clean TiN(100) surface, surface Ti atom (bonded to H and 5 N; 0.1 Å above the adsorbate-free surface's top heavy atom) beside reacted tBuCOOH (split into C5H9O2 (on Ti) and H (on Ti)), coverage 0.86 per nm² by r2SCAN ΔSCF on r2SCAN+rVV10 geometries (remark: its lab check passed, but had no case like this; its calibration, in a metal, may not carry over; other products may be lower) → core-level Ti 2p3/2 binding energy (from the Fermi level, calibrated to one measured line) 455.02 eV
bare C54-phase TiSi2(001), surface Ti atom (bonded to H and 7 Si, and to C of the adsorbate; 0.1 Å below the adsorbate-free surface's top heavy atom) beside reacted Ta(NtBu)(NEt2)3 (split into C12H29N3Ta (on Si and Ti) and C4H10N (on Si and Ti)), coverage 0.64 per nm² by r2SCAN ΔSCF on r2SCAN+rVV10 geometries (remark: its lab check passed, but had no case like this; the thin slab distorts; the surface is metastable, as it has a lower form; its calibration, in a metal, may not carry over; other products may be lower) → core-level Ti 2p3/2 binding energy (from the Fermi level, calibrated to one measured line) 453.59 eV
m-HfO2(010) with TiN(001) top and bottom electrodes and 3.7 additional O atoms per nm², Ti atom (bonded to 2 O at 1.88 to 2.03 Å and 5 N at 2.11 to 2.56 Å; bonded to the added O; 0.4 Å outside the electrode's outer plane) at interstitial O (1.7 Å into the monoclinic HfO2(010) from the electrode's outer plane) in a stack by LAK ΔSCF on r2SCAN geometries (remark: atoms' shifts narrowly missed their lab check; one small model of the interface; includes a wider rearrangement of the stack) → core-level Ti 2p3/2 binding energy (from the Fermi level, calibrated to one measured line) 456.22 eV, core-level Ti 2p binding-energy shift (relative to the mean line inside the electrode without the defect) 1.39 eV